Computed values

Q: What does r2SCAN-D4//ωB97X-D3(BJ) give for the gas-phase dissociative ionization e⁻ + RuCl2 → RuCl⁺ + Cl + 2 e⁻ (remark: not checked against measurements)?
A: The thermochemical threshold E_th(0 K) is 12.27 eV.